First-principles data

Within GGA-PBEsol, B2Al2NAs2P (P1) is found to have an energy of formation of -0.30 eV/atom.
Hf2TaNb3N6 (R32) was studied in r²SCAN+SOC, where its energy of formation equals -1.45 eV/atom.
Within BEEF-vdW, Fe2CuPt intermetallic (P4/mmm) is found to have a net moment of 1.54 μB/atom.
molybdenum dinitride (P63/mmc) (ε_[1-100] = +2.4%, uniaxial) was studied in GGA-PBEsol, where its energy relative to the unstrained cell equals 7.190 meV/atom and its uniaxial stress, positive in tension equals 10.69 GPa.